First-principles data

| crystal | space group | case | theory | remark | magnetic moment per atom [Bohr magnetons per atom] |
|---|---|---|---|---|---|
| tetragonal MnYSi | P4/nmm, No. 129 | - | DFT-r2SCAN | - | 0.66 |
| FeBr4 | Cmmm | - | DFT (LDA) | - | 0.00 |
| MgCu2VTe4 | I-42m | on the lattice of MgCu2SnTe4 | DFT-r2SCAN | - | 0.13 |
| orthorhombic Pt3Ni3Cr2 | Fmmm, No. 69 | - | AM05 | - | 0.56 |
| cubic Al2RuTi | Fm-3m, No. 225 | - | DFT-PBEsol | - | 0.11 |
| L12 CrPd3 | Pm-3m | -1.5% uniaxial strain along [001] | DFT-PBEsol | - | 0.00 |
| SrFe2Sb2 | P-3m1 | - | DFT-HSE06 | doubtful: it relaxed to a cell whose proportions differ from the given one's by over 8% | 1.44 |
| cesium sodium iron chloride double perovskite | - | shear strain of +2.25% between the [001] and [110] directions | revTPSS | - | 0.50 |